Computed values

Within r²SCAN, amorphous Ti88Ta12 oxide (remark: a learned potential made the glass) is found to have a static dielectric constant of 29.9.
Within r²SCAN, amorphous Ti36Ta26Y20Zr18 oxide (remark: a learned potential made the glass) is found to have a static dielectric constant of 23.7.
Within r²SCAN, melt-quenched amorphous Ca0.36B0.35Al0.29O1.32 (remark: a learned potential made the glass) is found to have a static dielectric constant of 9.51.
melt-quenched amorphous Ta0.58Si0.25Hf0.17O2.29 was studied in r²SCAN (remark: a learned potential made the glass), where its static dielectric constant equals 12.5.
Within r²SCAN, melt-quenched amorphous Ge11Se89 (remark: a learned potential made the glass) is found to have a static dielectric constant of 7.35.
Within r²SCAN, amorphous Ge31Ga11Se58 (remark: a learned potential made the glass) is found to have a static dielectric constant of 14.0.
amorphous Ta59La33Ge8 oxide was studied in r²SCAN (remark: a learned potential made the glass), where its static dielectric constant equals 18.2.
Within r²SCAN, melt-quenched amorphous Ti0.34Nb0.29Ba0.21Zr0.16O1.935 (remark: a learned potential made the glass) is found to have a static dielectric constant of 21.6.
Within r²SCAN, melt-quenched amorphous Y0.64Ta0.36O1.86 (remark: a learned potential made the glass) is found to have a static dielectric constant of 19.2.
Within r²SCAN, melt-quenched amorphous Hf0.45Al0.26Zr0.21La0.08O1.83 (remark: a learned potential made the glass) is found to have a static dielectric constant of 18.8.
Within r²SCAN, melt-quenched amorphous Si0.76Sr0.24O1.76 (remark: a learned potential made the glass) is found to have a static dielectric constant of 6.26.
melt-quenched amorphous Zr0.58Al0.42OxNy (N/(N+O) = 0.06) was studied in r²SCAN (remark: a learned potential made the glass), where its static dielectric constant equals 18.0.
melt-quenched amorphous In0.58Sn0.26Zn0.16O1.55 was studied in r²SCAN (remark: a learned potential made the glass), where its static dielectric constant equals 16.0.
Within r²SCAN, amorphous Ge26Sb6Te56Se12 (remark: a learned potential made the glass) is found to have a static dielectric constant of 25.2.
Within r²SCAN, melt-quenched amorphous Ta0.5Zr0.37W0.13O2.38 (remark: a learned potential made the glass) is found to have a static dielectric constant of 19.7.
melt-quenched amorphous Sn0.78Si0.22O2 was studied in r²SCAN (remark: a learned potential made the glass), where its static dielectric constant equals 12.2.